Simulation summary

LiMg3Ag4 (space group Im-3m), V_Ag⁰, cell size N_atoms = 32 | DFT (PBE) | density of states within about 0.4 eV of the Fermi level 0.309 states/eV per atom
Ca4Al6O12S (space group I-43m), neutral Al vacancy, 46-atom cell | PBEsol+D3 | net spin moment of the cell 3 μB | largest spin moment on one atom 0.560 μB
Ga2AlAs2Sb (space group Cm), (010) facet, t_film = 4.2 Å | DFT (PBE) | ionization potential 5.2 eV
In5GaAs6 (space group Amm2) | DFT (PBEsol) | density of states within about 0.4 eV of the Fermi level 0.327 states/eV per atom
Ni, (111) facet, t_film = 14.0 Å | DFT (PBEsol) | density of states within about 0.2 eV of the Fermi level 1.724 states/eV per atom | spin polarisation near the Fermi level -80.09 % | largest spin moment on one atom 0.645 μB
Cd3ZnS4 (space group P-42m), neutral S vacancy, under -0.5% of biaxial strain in the (001) plane, 32-atom cell | r2SCAN meta-GGA | calculated widest gap near the Fermi level 2.270 eV | calculated gap between filled and empty levels 2.270 eV
HfGeO4 (space group Cmmm), (100) facet, t_film = 9.9 Å | DFT (PBE) | ionization potential 7.6 eV
TiGeSi (space group C2/c) | DFT (PBEsol) | volume 15 Å³/atom